DFT results

shorted metal-ferroelectric-metal structure of Pca2_1 Hf₀.₅Zr₀.₅O₂(001) with Rh(110) as top and bottom electrodes, 8 cation planes thick, ordered alloy, fcc Rh strained to fit the film, abrupt single-domain model, polarization counted from cubic fluorite by LDA on r2SCAN+rVV10 geometries (remark: not checked against measurements) -> out-of-plane electric field Ez inside the film (negative if antiparallel to P) 0.6 MV/cm
shorted SrNbO₃(001)/PbTiO₃(001)/SrNbO₃(001) MFM stack (tetragonal P4mm ferroelectric, SrO electrode termination), 17 cation planes thick, ending in TiO2, cubic perovskite SrNbO3 strained to fit the film, abrupt single-domain model by RPBE on r2SCAN+rVV10 geometries (remark: not checked against measurements; sensitive to the k-mesh; carriers spilled into the film in r2SCAN+rVV10, so barriers and fields reflect a pinned band edge, not the interface) -> out-of-plane electric field Ez inside the film (negative if antiparallel to P) -1.6 MV/cm
a shorted capacitor of polar (Pca21) Hf0.5Zr0.5O2 (001) between Mo(110) electrodes, 8 cation planes thick, ordered alloy, bcc Mo strained to fit the film, abrupt single-domain model, polarization counted from cubic fluorite, with Ta in place of all the outermost cations and 1/2 O added for each outermost cation at its top interface, polarized away from the top interface by TASK on r2SCAN+rVV10 geometries (remark: not checked against measurements) -> out-of-plane electric field Ez inside the film (negative if antiparallel to P) -3.4 MV/cm
shorted SrRuO₃(001)/PbTiO₃(001)/SrRuO₃(001) MFM stack (tetragonal P4mm ferroelectric, SrO electrode termination), 17 cation planes thick, ending in TiO2, cubic perovskite SrRuO3 strained to fit the film, abrupt single-domain model by LDA on r2SCAN+rVV10 geometries (remark: not checked against measurements; sensitive to spin; carriers spilled into the film in r2SCAN+rVV10, so barriers and fields reflect a pinned band edge, not the interface) -> out-of-plane electric field Ez inside the film (negative if antiparallel to P) -3.9 MV/cm
shorted metal-ferroelectric-metal structure of Pca2_1 Hf₀.₅Zr₀.₅O₂(001) with W(110) as top and bottom electrodes, 8 cation planes thick, ordered alloy, bcc W strained to fit the film, abrupt single-domain model, polarization counted from cubic fluorite, with 1/2 F added for each outermost cation at its top interface, polarized toward the top interface by LDA on r2SCAN+rVV10 geometries (remark: not checked against measurements) -> out-of-plane electric field Ez inside the film (negative if antiparallel to P) 1.2 MV/cm
wurtzite-phase Al₀.₆₇Sc₀.₃₃N(0001) layer between two platinum (111) contacts held at the same potential, 8 cation planes thick, ordered alloy with zigzag chains of the rarer cation, fcc Pt strained to fit the film, abrupt single-domain model, with Si in place of all the outermost cations at its top interface, polarized toward the top interface by r2SCAN+rVV10 (remark: not checked against measurements; an electrode reconstructed) -> out-of-plane electric field Ez inside the film (negative if antiparallel to P) 4.1 MV/cm
tetragonal KNbO₃(001) thin film (space group P4mm) with aluminum (001) top and bottom electrodes shorted together, 17 cation planes thick, ending in KO, fcc Al strained to fit the film, abrupt single-domain model by TASK on r2SCAN+rVV10 geometries (remark: not checked against measurements; an electrode reconstructed; sensitive to the k-mesh; carriers spilled into the film in r2SCAN+rVV10, so barriers and fields reflect a pinned band edge, not the interface) -> out-of-plane electric field Ez inside the film (negative if antiparallel to P) -0.8 MV/cm
shorted metal-ferroelectric-metal structure of Pca2_1 ZrO₂(111) with N-terminated WN(0001) as top and bottom electrodes, 6 cation planes thick, NiAs-type WN strained to fit the film, abrupt single-domain model, polarization counted from cubic fluorite by TASK on r2SCAN+rVV10 geometries (remark: not checked against measurements; an electrode reconstructed) -> out-of-plane electric field Ez inside the film (negative if antiparallel to P) -7.1 MV/cm
shorted metal-ferroelectric-metal structure of Pca2_1 HfO₂(001) with Mo-terminated MoN(0001) as top and bottom electrodes, 8 cation planes thick, NiAs-type MoN strained to fit the film, abrupt single-domain model, polarization counted from cubic fluorite by LDA on r2SCAN+rVV10 geometries (remark: not checked against measurements; the electrode is strained by up to 5.7%) -> out-of-plane electric field Ez inside the film (negative if antiparallel to P) 2.4 MV/cm
a shorted capacitor of tetragonal (P4mm) PbZr0.5Ti0.5O3 (001) between MoO2-ended SrMoO3(001) electrodes, 17 cation planes thick, ending in PbO, ordered alloy, cubic perovskite SrMoO3 strained to fit the film, abrupt single-domain model by PBEsol on r2SCAN+rVV10 geometries (remark: not checked against measurements; sensitive to spin; carriers spilled into the film in r2SCAN+rVV10, so barriers and fields reflect a pinned band edge, not the interface) -> out-of-plane electric field Ez inside the film (negative if antiparallel to P) -3.0 MV/cm
a shorted capacitor of wurtzite AlN (0001) between W(110) electrodes, 8 cation planes thick, bcc W strained to fit the film, abrupt single-domain model by RPBE on r2SCAN+rVV10 geometries (remark: not checked against measurements) -> out-of-plane electric field Ez inside the film (negative if antiparallel to P) 4.8 MV/cm
tetragonal P4mm PbTiO₃(001) slab between two VN(001) contacts held at the same potential, 17 cation planes thick, ending in PbO, rock-salt VN strained to fit the film, abrupt single-domain model by r2SCAN+rVV10 (remark: not checked against measurements; the electrode is strained by up to 5.3%; carriers spilled into the film in r2SCAN+rVV10, so barriers and fields reflect a pinned band edge, not the interface) -> out-of-plane electric field Ez inside the film (negative if antiparallel to P) 0.2 MV/cm
shorted SrRuO₃(001)/KNbO₃(001)/SrRuO₃(001) MFM stack (tetragonal P4mm ferroelectric, SrO electrode termination), 17 cation planes thick, ending in NbO2, cubic perovskite SrRuO3 strained to fit the film, abrupt single-domain model by PBEsol on r2SCAN+rVV10 geometries (remark: not checked against measurements; carriers spilled into the film in r2SCAN+rVV10, so barriers and fields reflect a pinned band edge, not the interface) -> out-of-plane electric field Ez inside the film (negative if antiparallel to P) -1.6 MV/cm
shorted capacitor of monoclinic (P21/c) Hf0.5Zr0.5O2 (001) between Ti-ended TiN(111) electrodes, 8 cation planes thick, ordered alloy, clamped to the polar phase's lattice, twofold axis a along the polar phase's long axis, rock-salt TiN strained to fit the film, abrupt single-domain model by TASK on r2SCAN+rVV10 geometries (remark: not checked against measurements) -> out-of-plane electric field strength in the film 0.2 MV/cm
shorted LaNiO₃(001)/BaTiO₃(001)/LaNiO₃(001) MFM stack (tetragonal P4mm ferroelectric, LaO electrode termination), 17 cation planes thick, ending in TiO2, cubic perovskite LaNiO3 strained to fit the film, abrupt single-domain model by RPBE on r2SCAN+rVV10 geometries (remark: not checked against measurements; carriers spilled into the film in r2SCAN+rVV10, so barriers and fields reflect a pinned band edge, not the interface) -> out-of-plane electric field Ez inside the film (negative if antiparallel to P) -2.5 MV/cm
shorted metal-ferroelectric-metal structure of Pca2_1 Hf₀.₅Zr₀.₅O₂(111) with Ru(0001) as top and bottom electrodes, 6 cation planes thick, ordered alloy, hcp Ru strained to fit the film, abrupt single-domain model, polarization counted from cubic fluorite, with 1/2 F added for each outermost cation at its top interface, polarized away from the top interface by r2SCAN+rVV10 (remark: not checked against measurements) -> out-of-plane electric field Ez inside the film (negative if antiparallel to P) 2.0 MV/cm
tetragonal P4mm BaTiO₃(001) slab between two VN(001) contacts held at the same potential, 17 cation planes thick, ending in TiO2, rock-salt VN strained to fit the film, abrupt single-domain model by PBEsol on r2SCAN+rVV10 geometries (remark: not checked against measurements; carriers spilled into the film in r2SCAN+rVV10, so barriers and fields reflect a pinned band edge, not the interface) -> out-of-plane electric field Ez inside the film (negative if antiparallel to P) -0.3 MV/cm
wurtzite-phase Al₀.₆₇Sc₀.₃₃N(0001) layer between two aluminum (111) contacts held at the same potential, 8 cation planes thick, ordered alloy with zigzag chains of the rarer cation, fcc Al strained to fit the film, abrupt single-domain model, with 1/3 O added for each outermost cation at its top interface, polarized toward the top interface by RPBE on r2SCAN+rVV10 geometries (remark: not checked against measurements; an electrode reconstructed) -> out-of-plane electric field Ez inside the film (negative if antiparallel to P) -0.6 MV/cm
a shorted capacitor of polar (Pca21) ZrO2 (111) between Mo(111) electrodes, 6 cation planes thick, bcc Mo strained to fit the film, abrupt single-domain model, polarization counted from cubic fluorite by LDA on r2SCAN+rVV10 geometries (remark: not checked against measurements; the electrode is strained by up to 6.8%) -> out-of-plane electric field Ez inside the film (negative if antiparallel to P) 1.8 MV/cm
a shorted capacitor of polar (Pca21) ZrO2 (001) between V-ended VN(111) electrodes, 8 cation planes thick, rock-salt VN strained to fit the film, abrupt single-domain model, polarization counted from cubic fluorite by PBEsol on r2SCAN+rVV10 geometries (remark: not checked against measurements; the electrode is strained by up to 5.0%) -> out-of-plane electric field Ez inside the film (negative if antiparallel to P) 1.1 MV/cm
wurtzite-phase AlN(0001) layer between two molybdenum (110) contacts held at the same potential, 10 cation planes thick, bcc Mo strained to fit the film, abrupt single-domain model by TASK on r2SCAN+rVV10 geometries (remark: not checked against measurements) -> out-of-plane electric field Ez inside the film (negative if antiparallel to P) 3.1 MV/cm
polar o-phase (Pca21) Hf₀.₅Zr₀.₅O₂ (111) layer between two grounded Au (111) contacts, 6 cation planes thick, ordered alloy, fcc Au strained to fit the film, abrupt single-domain model, polarization counted from cubic fluorite by PBEsol on r2SCAN+rVV10 geometries (remark: not checked against measurements; the electrode is strained by up to 7.2%; an electrode reconstructed) -> out-of-plane electric field Ez inside the film (negative if antiparallel to P) -2.2 MV/cm
tetragonal PbTiO₃(001) thin film (space group P4mm) with platinum (001) top and bottom electrodes shorted together, 17 cation planes thick, ending in TiO2, at -1% biaxial strain, fcc Pt strained to fit the film, abrupt single-domain model by LDA on r2SCAN+rVV10 geometries (remark: not checked against measurements) -> out-of-plane electric field Ez inside the film (negative if antiparallel to P) -0.1 MV/cm
(0001) slab of AlN in the wurtzite structure between the SrO faces of shorted SrNbO₃(001) electrodes, 8 cation planes thick, cubic perovskite SrNbO3 strained to fit the film, abrupt single-domain model by TASK on r2SCAN+rVV10 geometries (remark: not checked against measurements; the electrode is strained by up to 5.7%; an electrode reconstructed; sensitive to spin) -> out-of-plane electric field Ez inside the film (negative if antiparallel to P) -20.2 MV/cm